DFT results

Within r2SCAN meta-GGA, boron monoarsenide in F-43m (uniaxial tension along [111] superimposed on a constant hydrostatic tensile stress of 2 GPa, other stress components relaxed, stress and strain relative to the hydrostatic state) is found to have a shortest B-As distance (among the unstrained crystal's neighbours, at the highest stress) of 2.09 Å and a longest B-As distance (among the unstrained crystal's neighbours, at the highest stress) of 2.41 Å.